DFT results

(11-20)-oriented ordered Ga0.75Al0.25As surface [P3m1, no. 156], 6.0 Å thick film
functional: GGA-PBEsol
calculated lowest direct band-gap energy E_dir: 0.846 eV
observed: Ga0.75Al0.25As (alloy, F-43m): band gap = 1.81 eV (film, 300 K, direct, reflectivity)

(0 0 1)-oriented BaAg2HfSe4 surface [I222, no. 23], 12.8 Å thick film
functional: sX-LDA
calculated band gap: 1.90 eV

HfZrCoSi2 [I-4m2, no. 119]
functional: PBEsol+DMFT
highest long-lived on-site d-electron moment in the paramagnetic (PM) phase: 0.558 μ_B
largest equal-time local magnetic moment of any d shell: 1.521 μ_B
mass enhancement factor: 1.425

(0 0 1)-oriented CoGe surface [Pnma, no. 62], 6.0 Å thick film
functional: GGA-PBEsol
electron work function: 4.69 eV

Sc5As4S [I4/m, no. 87]
functional: GGA-PBEsol
density of states within about 0.2 eV of the Fermi energy: 0.210 states/eV per atom
arithmetic mean of the Voigt and Reuss shear moduli: 62.75 GPa
Hill-averaged Young's modulus: 154.5 GPa
second-order elastic constant C11: 206.8 GPa
second-order elastic constant C12: 50.10 GPa
second-order elastic constant C13: 30.45 GPa

(1 0 0)-oriented LaScRhSi2 surface [I-4m2, no. 119], 8.3 Å thick film
functional: r2SCAN meta-GGA
mean nearest-neighbor separation: 2.601 angstrom
geometric slab thickness excluding atomic radii: 6.418 angstrom
shortest interatomic distance d_min: 2.397 angstrom

Sn5Ge4Si3 [Pm]
functional: r2SCAN meta-GGA
lattice constant a: 7.377 angstrom
b: 4.228 angstrom
cell length c: 10.37 angstrom

ZrTa3C4 [Pmmm, no. 47], Sc substituting for Zr, 1 out of 4
functional: r2SCAN meta-GGA
density of states within about 0.4 eV of the Fermi energy: 0.300 states/eV per atom

Bi2S3O12 [C2/c, no. 15], As substituting for Bi, 1 out of 4
functional: r2SCAN meta-GGA
lattice constant a: 17.30 angstrom
b: 6.778 angstrom
cell length c: 8.465 angstrom
volumetric strain based on volume per atom: 0.303 %

(11-20)-oriented GaPbIO6 surface [P312, no. 149], 7.8 Å thick film
functional: r2SCAN meta-GGA
E_vac − E_VBM: 7.35 eV

Cs2SrCdAs2 [P-4m2, no. 115]
functional: GGA-PBEsol
arithmetic mean of the Voigt and Reuss shear moduli: 11.68 GPa
Hill-averaged Young's modulus: 29.83 GPa
second-order elastic constant C11: 43.26 GPa
second-order elastic constant C12: 16.29 GPa
second-order elastic constant C13: 13.27 GPa
second-order elastic constant C33: 31.71 GPa

(10-10)-oriented Ru2RhAl3 surface [P-3m1, no. 164], 7.3 Å thick film
functional: WC
density of states within about 0.2 eV of the Fermi energy: 0.671 states/eV per atom